r2SCAN, against HSE06's band edges run on GaAl7O12 in R-3, interstitial Li finished: defect's donor level, below the conduction-band bottom = 1.11 eV, defect's deepest level, from the nearer band edge = 1.11 eV
r2SCAN+rVV10, against HSE06's band edges run on SnAg2Te2Se in Cmc21, No. 36, Zn_i finished: defect's donor level, below the conduction-band bottom = 0.13 eV, defect's deepest level, from the nearer band edge = 0.17 eV
r2SCAN, against HSE06's band edges run on SnZnCu2Se2S2 in Fmm2, No. 42, P_i finished: defect's donor level, below the conduction-band bottom = 0.30 eV, defect's acceptor level, above the valence-band top = 0.75 eV, defect's deepest level, from the nearer band edge = 0.30 eV
r2SCAN, against HSE06's band edges run on Zn2GeSiP4 in I-4, Bi on Si's site finished: defect's donor level, below the conduction-band bottom = 0.73 eV, defect's acceptor level, above the valence-band top = 1.72 eV, defect's deepest level, from the nearer band edge = 0.73 eV
r2SCAN, against HSE06's band edges run on Hg3CdSe4 in Pmn21, interstitial O finished: defect's donor level, below the conduction-band bottom = 0.09 eV, defect's deepest level, from the nearer band edge = 0.09 eV
r2SCAN, against HSE06's band edges run on ordered Ge0.125Si0.875 in P-43m, No. 215, Rh_i finished: defect's donor level, below the conduction-band bottom = 0.70 eV, defect's acceptor level, above the valence-band top = 0.53 eV, defect's deepest level, from the nearer band edge = 0.43 eV
r2SCAN, against HSE06's band edges run on TaZrN3 in Pnma, No. 62, Al_Zr finished: defect's donor level, below the conduction-band bottom = 0.26 eV, defect's acceptor level, above the valence-band top = 0.21 eV, defect's deepest level, from the nearer band edge = 0.21 eV
r2SCAN, against HSE06's band edges run on Zn2SiO4-IV, C_i finished: defect's donor level, below the conduction-band bottom = 1.90 eV, defect's acceptor level, above the valence-band top = 3.95 eV, defect's deepest level, from the nearer band edge = 1.90 eV
r2SCAN+rVV10, against HSE06's band edges run on V2O5 in Pnma, No. 62, Ge_V finished: defect's donor level, below the conduction-band bottom = 1.68 eV, defect's acceptor level, above the valence-band top = 2.50 eV, defect's deepest level, from the nearer band edge = 1.68 eV
r2SCAN, against HSE06's band edges run on Mg4Bi2O9 in P-3c1, No. 165, Ti_Bi finished: defect's donor level, below the conduction-band bottom = 1.53 eV, defect's acceptor level, above the valence-band top = 1.31 eV, defect's deepest level, from the nearer band edge = 1.31 eV
r2SCAN, against HSE06's band edges run on Bi2Ca2O5 in P-1, No. 2, N_O finished: defect's donor level, below the conduction-band bottom = 2.17 eV, depth of N's deepest level = 1.64 eV, defect's acceptor level, above the valence-band top = 1.64 eV
a hydrogen-like model (on r2SCAN's band mass) run on ordered In0.75Al0.25P in P-43m, No. 215, Ca_i (remark: a hydrogen-like estimate) finished: defect's donor level, below the conduction-band bottom = 0.02 eV, defect's deepest level, from the nearer band edge = 0.06 eV
a hydrogen-like model (on r2SCAN's band mass) run on ordered Sn0.5Ge0.5O2 in Cmmm, No. 65, Mg_i (remark: a hydrogen-like estimate) finished: defect's donor level, below the conduction-band bottom = 0.02 eV, defect's deepest level, from the nearer band edge = 0.08 eV
r2SCAN, against HSE06's band edges run on Hf2(CN2)N2 in P-3m1, In on Hf's site finished: defect's donor level, below the conduction-band bottom = 3.09 eV, defect's acceptor level, above the valence-band top = 0.76 eV, defect's deepest level, from the nearer band edge = 0.76 eV, peak of the defect's emission = 1.99 eV, defect's classical barrier to capture = 1.25 eV
a hydrogen-like model (on r2SCAN+rVV10's band mass) run on ZnTe in P6422, No. 181, Li_i (remark: a hydrogen-like estimate) finished: defect's donor level, below the conduction-band bottom = 0.01 eV, defect's deepest level, from the nearer band edge = 0.01 eV
r2SCAN, against HSE06's band edges run on pyrochlore Sc2Si2O7, N_O finished: defect's donor level, below the conduction-band bottom = 4.26 eV, defect's acceptor level, above the valence-band top = 2.09 eV, defect's deepest level, from the nearer band edge = 2.09 eV, peak of the defect's emission = 2.16 eV, defect's classical barrier to capture = 0.82 eV
r2SCAN, against HSE06's band edges run on 2H β-CuSCN, Pb_S finished: defect's donor level, below the conduction-band bottom = 2.15 eV, defect's acceptor level, above the valence-band top = 2.18 eV, defect's deepest level, from the nearer band edge = 1.04 eV
a hydrogen-like model (on r2SCAN's band mass) run on MgAg2GeO4 in I-4, No. 82, Mg_i (remark: a hydrogen-like estimate) finished: defect's donor level, below the conduction-band bottom = 0.05 eV, defect's deepest level, from the nearer band edge = 0.19 eV
r2SCAN+rVV10, against HSE06's band edges run on PrTeI in Pmmn, interstitial Si (remark: 4f levels left out) finished: defect's donor level, below the conduction-band bottom = 0.51 eV, defect's deepest level, from the nearer band edge = 0.51 eV
a hydrogen-like model (on r2SCAN's band mass) run on Ca6Si2O in P21/c, No. 14, Cl_i (remark: a hydrogen-like estimate) finished: defect's donor level, below the conduction-band bottom = 0.01 eV, defect's deepest level, from the nearer band edge = 0.01 eV
a hydrogen-like model (on r2SCAN's band mass) run on rutile SnO2, Sb_Sn (remark: a hydrogen-like estimate) finished: defect's donor level, below the conduction-band bottom = 0.03 eV, defect's deepest level, from the nearer band edge = 0.03 eV
r2SCAN, against HSE06's band edges run on tetragonal SiS2 in I-42d, No. 122, Cl_S finished: defect's donor level, below the conduction-band bottom = 1.56 eV, defect's acceptor level, above the valence-band top = 3.11 eV, defect's deepest level, from the nearer band edge = 1.56 eV
r2SCAN+rVV10, against HSE06's band edges run on GaInCu2Te2Se2 in C2, No. 5, Zn_i finished: defect's donor level, below the conduction-band bottom = 0.40 eV, defect's deepest level, from the nearer band edge = 0.40 eV
r2SCAN+rVV10, against HSE06's band edges run on ordered Sb2Se0.75S2.25 in P-1, No. 2, N_i finished: defect's donor level, below the conduction-band bottom = 1.19 eV, defect's acceptor level, above the valence-band top = 0.49 eV